First-principles data

Within PBEsol on HSE06 geometries, the Ta-Ba pair (Ta(Hf)–Ba(Hf)) in m-HfO2 (charge 0, spin 1/2, about C1 symmetry, nucleus: Hf with 7 O at 1.97 to 2.45 Å, 2.27 Å from the atom with the most spin) (remark: this charge is never the stable one; the isotropic part lacks core polarization) is found to have an isotropic hyperfine coupling constant of ¹⁷⁷Hf of -16.2 MHz and a ¹⁷⁷Hf anisotropic hyperfine parameter b (A∥ = a + 2b) of -0.38 MHz.